Compound  Space group  Theory  Shear modulus [GPa]  Young's modulus [GPa]  Poisson ratio  Density [g/cm³]  Hydrostatic bulk modulus [GPa]  Universal anisotropy index  experimental value
Rh7Ca4Sb6  #229  r²SCAN  64.7  162  0.25  8.00  108  0.06  -
AlY4TeSe2  #10  r2SCAN+rVV10  38.4  96.9  0.26  5.34  68.0  1.7  -
La6Ag5In  Cmmm  r²SCAN  16.6  45.1  0.36  7.27  52.1  0.91  -
MnTi4N5  I4/m  r²SCAN  175  432  0.23  5.51  267  0.04  -
CaAl2Si2-type BaMg2As2  P-3m1  r2SCAN+rVV10  37.4  90.1  0.20  4.17  50.8  0.22  -
AlZnPt2Ni2Ti2  #115  r²SCAN  36.2  102  0.41  10.5  192  11  -
In5Bi3S12  #12  r²SCAN  23.0  59.0  0.28  5.60  43.5  0.68  -
RhYbGe  #62  r²SCAN  46.6  123  0.32  10.5  113  0.52  -
Al5InSr4Ba  #187  r²SCAN  20.2  50.7  0.25  3.69  34.2  0.05  -
LiGdTe2  R-3m  r2SCAN+rVV10  21.2  53.2  0.25  6.03  35.5  0.20  -
Ni6Dy3Si2  #229  r²SCAN  74.8  188  0.26  9.04  130  0.21  -
Np2O5  C2/c  r²SCAN  48.4  126  0.31  8.13  109  4.6  Np2O5 (monoclinic, P21/c): density 8.18 g/cm³